Sc<sub>2</sub>RuNi (#123)
functional: GGA-PBEsol
C<sub>13</sub>: 82.36 GPa
C<sub>33</sub>: 234.8 GPa
C<sub>44</sub>: 53.96 GPa
Poisson's ratio ν<sub>H</sub> in the Hill approximation: 0.295
longitudinal wave velocity of the polycrystalline aggregate: 5.790 km s⁻¹
polycrystalline shear wave velocity: 3.121 km s⁻¹

infinite-layer SrCuO<sub>2</sub> (#123)
functional: r²SCAN
C<sub>13</sub>: 48.18 GPa
C<sub>33</sub>: 179.9 GPa
C<sub>44</sub>: 55.23 GPa
Poisson's ratio ν<sub>H</sub> in the Hill approximation: 0.255
longitudinal wave velocity of the polycrystalline aggregate: 6.187 km s⁻¹
polycrystalline shear wave velocity: 3.547 km s⁻¹

BaZrN<sub>2</sub> (#166)
functional: LDA
C<sub>13</sub>: 80.68 GPa
C<sub>33</sub>: 363.9 GPa
C<sub>44</sub>: 88.64 GPa
Poisson's ratio ν<sub>H</sub> in the Hill approximation: 0.238
longitudinal wave velocity of the polycrystalline aggregate: 6.491 km s⁻¹
polycrystalline shear wave velocity: 3.806 km s⁻¹

ZnTiGa<sub>2</sub> (#123), on the lattice of MgTiGa2
functional: r²SCAN
C<sub>13</sub>: 40.07 GPa
C<sub>33</sub>: 170.8 GPa
C<sub>44</sub>: 44.97 GPa
Poisson's ratio ν<sub>H</sub> in the Hill approximation: 0.220
longitudinal wave velocity of the polycrystalline aggregate: 4.759 km s⁻¹
polycrystalline shear wave velocity: 2.852 km s⁻¹

IrTeBr (P3m1)
functional: r²SCAN+rVV10
C<sub>13</sub>: 18.41 GPa
C<sub>33</sub>: 25.33 GPa
C<sub>44</sub>: 9.40 GPa
Poisson's ratio ν<sub>H</sub> in the Hill approximation: 0.276

MnCr<sub>3</sub>Te<sub>4</sub> (#111)
functional: LDA
C<sub>13</sub>: 24.10 GPa
C<sub>33</sub>: 25.50 GPa
C<sub>44</sub>: 2.73 GPa
maximum local spin moment: 2.827 μB
magnetocrystalline anisotropy energy (MAE, easy axis positive): 0.068 meV/atom
uniaxial magnetocrystalline anisotropy constant K<sub>u</sub> (positive for easy axis): 0.468 MJ/m³

Mg<sub>2</sub>AgAlTe<sub>4</sub> (#121)
functional: BEEF-vdW
C<sub>13</sub>: 30.41 GPa
C<sub>33</sub>: 46.17 GPa
C<sub>44</sub>: 18.26 GPa
Poisson's ratio ν<sub>H</sub> in the Hill approximation: 0.333
longitudinal wave velocity of the polycrystalline aggregate: 3.533 km s⁻¹
polycrystalline shear wave velocity: 1.766 km s⁻¹

Ta2CrCu (P4/mmm)
functional: r²SCAN
C<sub>13</sub>: 165.1 GPa
C<sub>33</sub>: 280.2 GPa
C<sub>44</sub>: 37.31 GPa
Poisson's ratio ν<sub>H</sub> in the Hill approximation: 0.389
longitudinal wave velocity of the polycrystalline aggregate: 4.580 km s⁻¹
polycrystalline shear wave velocity: 1.952 km s⁻¹

La<sub>2</sub>ScTe (#166)
functional: r²SCAN
C<sub>13</sub>: 28.00 GPa
C<sub>33</sub>: 65.95 GPa
C<sub>44</sub>: 29.74 GPa
Poisson's ratio ν<sub>H</sub> in the Hill approximation: 0.280
longitudinal wave velocity of the polycrystalline aggregate: 3.461 km s⁻¹
polycrystalline shear wave velocity: 1.912 km s⁻¹

titanium diselenide (#166)
functional: rev-vdW-DF2
C<sub>13</sub>: 12.89 GPa
C<sub>33</sub>: 38.84 GPa
C<sub>44</sub>: 4.06 GPa
Poisson's ratio ν<sub>H</sub> in the Hill approximation: 0.303

lithium tetraselenophosphate (#121)
functional: vdW-DF3-opt1
C<sub>13</sub>: 27.35 GPa
C<sub>33</sub>: 31.30 GPa
C<sub>44</sub>: 16.08 GPa
Poisson's ratio ν<sub>H</sub> in the Hill approximation: 0.360
longitudinal wave velocity of the polycrystalline aggregate: 3.527 km s⁻¹
polycrystalline shear wave velocity: 1.651 km s⁻¹

TiNi2Zn (P4/mmm)
functional: HSEsol
C<sub>13</sub>: 157.7 GPa
C<sub>33</sub>: 172.7 GPa
C<sub>44</sub>: 75.78 GPa
Poisson's ratio ν<sub>H</sub> in the Hill approximation: 0.371
longitudinal wave velocity of the polycrystalline aggregate: 5.462 km s⁻¹
polycrystalline shear wave velocity: 2.470 km s⁻¹